First-principles data

At the r²SCAN level, BaAu$_{5}$ (space group No. 191) shows a ρ of 13.96 g/cc, a decomposition energy (negative if stable) of -39 meV per atom, a cohesive energy (E$_{coh}$) of 3.68 eV per atom and a DOS at the Fermi level of 0.48 per eV per atom.
At the rev-vdW-DF2 level, ScZrBBr$_{2}$ (space group No. 160) shows a calculated bandgap energy of 0.14 eV.
According to r²SCAN, LaZrN$_{2}$ (space group No. 129) has a cell volume per atom of 16.6 Å^3/atom.
According to r2SCAN+U, K3FeO4 (space group Fmm2) has a calculated lowest direct bandgap of 1.08 eV.
At the DFT code (PBEsol) level, InAs: the InAs(110) surface with 1 O and 2 S added, structure 2c2626 shows an energy referenced to the starting point of -2.86 eV.
At the r2SCAN+rVV10 level, Na3LuCl6 (space group P21/c) shows a ρ of 3.19 g/cc, a decomposition energy (negative if stable) of -6 meV per atom and a cohesive energy (E$_{coh}$) of 3.93 eV per atom.
At the r²SCAN level, SmTc$_{2}$B$_{2}$ (space group No. 70) (remark: 4f moments left out) shows a net magnetization of 0.20 μ_B/atom.
At the VASP (LDA) level, knock-on displacement of Cd in AlP at a strain of +0.2% shows a threshold displacement energy (TDE) of 9.15 eV, an e-beam energy at the onset of atomic displacement of 349 keV, a Frenkel pair formation energy of 4.79 eV and an E$_{a}$ (return) of 0.385 eV.
At the r²SCAN level, RbBa3(N3)Te3 (space group P21/c) shows an E$_{f}$ of -1.32 eV per atom.
At the r²SCAN level, CoAl$_{3}$O$_{6}$ (space group No. 3) shows a bulk modulus B$_{0}$ of 260 GPa.
At the HSE level, SrSnN$_{2}$ (space group No. 166) shows a calculated bandgap energy of 2.16 eV.
At the VASP and PySCF (embedded CASSCF) level, Cr³⁺-doped Rb$_{2}$NaAlF$_{6}$ at 3.2 GPa shows a ⁴A_2 → ²E transition energy of 2.442 eV, a vertical ⁴A_2 → ⁴T_2 transition energy of 1.881 eV and an emission energy of 1.589 eV.
At the r²SCAN level, MgO: MgO with 1 C and 2 O added, and 2 Mg removed, in charge state −2, structure f7ca1a shows an energy referenced to the starting point of -0.74 eV.
According to r2SCAN+U, CaFeO$_{3}$ (space group No. 74) has a ρ of 4.46 g/cc, a decomposition energy (negative if stable) of 8 meV per atom and a DOS at the Fermi level of 0.11 per eV per atom.
At the DFT code (PBEsol) level, Si: the Si(001) surface with 3 Ge and 1 Si added, structure 3352ac shows an energy referenced to the starting point of -1.41 eV.
According to our DFT code (r2SCAN), Si with 10% Ge, doped with 10^19.45 cm⁻³ Ga, grown at 425 °C (remark: an upper limit) has a decimal logarithm of the compensation charge density in cm⁻³ of 12.
According to the study of a defect (r2SCAN, against HSE06's band edges), a hydrogen interstitial defect ($\mathrm{H_{i}}$) in Y$_{4}$Te$_{3}$S$_{4}$ (space group No. 12) has an E$_{form}$ (mid-gap Fermi level, growth conditions favoring the defect) of 1.75 eV.
According to r²SCAN, BaAlSiH (space group No. 156) (face: (0 0 1)) has an area-weighted mean surface energy from the Wulff construction of 0.90 J/m2 and a flatness of the minimum-surface-energy crystal shape of 1.
According to r²SCAN, LuCu$_{2}$ScO$_{4}$ (space group No. 58) (treated as non-magnetic) has a cell volume per atom of 13.6 Å^3/atom.
According to r²SCAN, fluorite-type CuAl$_{2}$ (210) has a specific surface energy of 1.58 J/m2.
According to r2SCAN+rVV10, Ca4Bi2Se (space group Pbam) has a ρ of 4.75 g/cc, a decomposition energy (negative if stable) of 91 meV per atom and a cohesive energy (E$_{coh}$) of 3.71 eV per atom.
According to r²SCAN, ZnO (space group No. 136) has a ρ of 5.45 g/cc, a decomposition energy (negative if stable) of 33 meV per atom and a cohesive energy (E$_{coh}$) of 3.73 eV per atom. In experiments on ZnO (wurtzite, P63mc), the cohesive energy is 3.76 eV per atom. In experiments on ZnO (zincite, P63mc), the density is 5.7 g/cm³.
At the r²SCAN level, LaYSiI (space group No. 156) (face: (0 0 1)) shows an area-weighted mean surface energy from the Wulff construction of 0.61 J/m2, a flatness of the minimum-surface-energy crystal shape of 1.54, an elongation of the equilibrium crystal shape of 1, a formation energy ΔE$_{f}$ for a 5 nm crystallite of -0.875 eV per atom and a contribution of {0001} to the surface area of the equilibrium crystal shape (ECS) of 19 %.
At the r2SCAN+rVV10 level, CaZnP$_{2}$O$_{7}$ (space group No. 4) shows a ρ of 3.20 g/cc, a decomposition energy (negative if stable) of 60 meV per atom and a cohesive energy (E$_{coh}$) of 5.40 eV per atom.
At the r2SCAN+rVV10 level, Li8HgCd3Cl16 (space group Pm) shows a cell volume per atom of 20.8 Å^3/atom.
At the GGA-PBE level, NbRe (110) (space group No. 221) shows a work function Φ of 4.57 eV.
At the r2SCAN+rVV10 level, delafossite CuGaO$_{2}$ shows a ρ of 6.33 g/cc, a decomposition energy (negative if stable) of -14 meV per atom and a cohesive energy (E$_{coh}$) of 4.74 eV per atom. When it is measured, the density is 6.034 g/cm³ (X-ray).
At the HSE level, Tl2HgO2 (space group I4/mmm) shows a calculated bandgap energy of 1.00 eV.
According to r²SCAN, a hydrogen interstitial defect ($\mathrm{H_{i}}$) in Ga$_{11}$As$_{9}$Te$_{2}$ (space group No. 156) has an E$_{b}$ of one added H atom of 0.08 eV, a lattice volume expansion due to a single hydrogen interstitial of 39.6 Å^3 and a ΔM$_{tot}$ of the cell on adding one H atom of 0.00 μ_B.
At the DFT code (r2SCAN) level, beryllium-doped GaP containing 33 mol% GaAs, with a dopant concentration of 10^17.5 cm⁻³, grown at 1000 °C and anion share 0.5 shows a common logarithm of the number of holes per cubic centimeter of 17.45, a decimal logarithm of the compensation charge density in cm⁻³ of 12.37, a base-10 logarithm of the equilibrium solubility in cm⁻³ of 20.49 and a supersaturation expressed as a chemical potential difference of -1.33 eV.
At the r²SCAN level, YHfSi (space group No. 139) shows a largest local moment of 0.27 μ_B, a spontaneous magnetization of 0.19 T, an absolute DOS spin polarization at E$_{F}$ of 10 % and a min(E$_{non}$-FM) − E$_{FM}$ of 15 meV per magnetic atom.
According to golden rule on k·p from HSE with spin-orbit coupling, exact exchange interpolated by composition, Ga3InAs4 at +1% strain has a bimolecular recombination coefficient B of 1.10 10⁻¹⁰ cm³/s.